[DFT-r2SCAN] hcp Tc (P63/mmc), (10-10) surface: vacuum work function = 4.5 eV; vs measured: Tc (P63/mmc): work function = 4.88 eV (polycrystal)
[DFT-PBEsol] Zr7Pd16TlGa8 (Fm-3m): bulk modulus K = 159 GPa